Iron on the gallium site in IGZO (space group P2/m, no. 10) (cations ordered, energetically most favourable configuration at each charge) was studied in HSE06 hybrid DFT (remark: the supercell may bias an open shell's anisotropy; not checked against measurements), where its change in defect formation energy at -1.5% volumetric strain under hydrostatic deformation, charge state 0 equals 24 meV, its change in defect formation energy at +1.5% volumetric strain under hydrostatic deformation, charge state 0 equals -23 meV, its formation enthalpy change of the defect in charge state 0 with -2% equibiaxial strain in the (001) plane equals 30 meV, its formation enthalpy change of the defect in charge state 0 with +2% equibiaxial strain in the (001) plane equals -15 meV, its change in defect formation energy at -1% strain under uniaxial stress along [100], charge state 0 equals -2 meV and its change in defect formation energy at +1% strain under uniaxial stress along [100], charge state 0 equals 2 meV.
a perfect crystal of fcc Cu (stretched perpendicular to the (113) plane at 0 K, zero lateral and shear strain, smallest unit cell, which cannot slip, positive values tensile) was studied in RPBE, where its normal stress at 18% strain equals 16.2 GPa, its normal stress at 21% strain equals 16.9 GPa, its normal stress at 24% strain equals 17.3 GPa, its normal stress at 27% strain equals 17.5 GPa, its normal stress at 28.5% strain equals 17.5 GPa and its normal stress at 29.25% strain equals 17.5 GPa.
gaseous TaO(NMe2)3 was studied in PBE0-D3(BJ), where its distance from the central Ta to the ligand O atom equals 1.722 Å, its distance from the central Ta to the ligand N atom equals 1.986 Å, its IAO charge on the central Ta equals 1.54 e and its Bader charge of the central Ta atom equals 2.64 e.
A surface Al atom (bonded to 6 Ni and 4 Al, and to S of the adsorbate; level with the adsorbate-free surface's top heavy atom; one of 2 alike) beside reacted COS (split into CO (on Ni) and S (on Al and Ni)) on bare NiAl(110) (coverage 1.08 per nm²) was studied in r²SCAN ΔSCF on r²SCAN+rVV10 geometries (remark: its lab check passed, but had no case like this; other products may be lower), where its Al 2p3/2 relative binding energy (substrate line set to zero) equals 0.37 eV, its Al 2p3/2 initial-state shift vs. the substrate line equals 0.53 eV and its final-state contribution to the Al 2p3/2 core-level shift relative to the substrate peak equals -0.16 eV.